Calculated properties

compound & symmetry & case & theory & remark & result \\
\hline
Cd7S3Se2Te2 & Imm2 & - & GGA-PBE & - & cell volume per atom 30 Å^3/atom \\
Mo$_2$CoS$_4$ & C2/m, No. 12 & +2% (010) biaxial strain & PET-OMat-S (machine-learned potential) & - & energy difference ΔE with respect to the unstrained lattice 7.398 meV atom⁻¹; average in-plane stress (tensile positive) 3.738 GPa \\
In3NPAs & P3m1 & - & GGA-PBEsol & - & density of states N(E) averaged over approximately E$_F$ ± 0.2 eV 0.118 states/eV per atom \\
CaMnSSe & R3m, No. 160 & - & AM05 & not the ground state & magnetic moment per atom 1.2 μB/atom \\